DFT results

When the first transition state in the aqueous cleavage of the Ge-Ge bond of Ge(GeH3)2(OH)-GeH3 (a cluster model of germanium) by NH2O⁻ (3 further explicit waters, etchant at 1 mol/L, associative path; at this point: Ge-O forms and H transfer) is calculated with B3LYP-D4/C-PCM, the Ge(central)–Ge(leaving) bond length is 2.437 Å, the magnitude of the imaginary frequency ν‡ is 826 1/cm, the interatomic distance r(Ge-O) for the developing bond is 2.644 Å and the ∠(incoming group···central atom–leaving group) is 79 deg.

When the transition state in the aqueous oxidation of the Ge-Ge bond of GeH(GeH3)2-GeH3 (a cluster model of germanium) by H2O2 (3 further explicit waters, etchant at 1 mol/L, one-step oxidation; at this point: 2 Ge-O bonds form, Ge-Ge breaks and O-O breaks) is calculated with B3LYP-D4/C-PCM, the Ge(central)–Ge(leaving) bond length is 2.543 Å, the magnitude of the imaginary frequency ν‡ is 504 1/cm, the interatomic distance r(Ge-O) for the developing bond is 2.399 Å and the ∠(incoming group···central atom–leaving group) is 56 deg.